HgZnTe2 [R3m], (11-20) surface, 4.4 Å film | DFT-HSE06 | E_vac − E_VBM 5.7 eV
monoclinic NiNbO4 [P2/c], (001)-oriented surface, 5.0 Å film | optB88-vdW | E_vac − E_VBM 6.7 eV
alpha-quartz silicon dioxide [P3_121], (0001)-oriented surface, 9.1 Å film | DFT-r2SCAN | E_vac − E_VBM 8.7 eV [experiment: SiO2 (amorphous): ionisation energy = 9.4 eV]
Ga2PSb [P3m1], (11-20) surface, 6.2 Å film | DFT-PBE | E_vac − E_VBM 5.0 eV